Calculated properties

compound & system & method & remark & thermochemical threshold energy at 0 K [eV] \\
\hline
gas-phase dissociative ionization e⁻ + NbF5(NCMe) → NbF5⁺ + MeCN + 2 e⁻ & NCMe: acetonitrile & r2SCAN-D4//ωB97X-D3(BJ) & not checked against measurements & 14.05 \\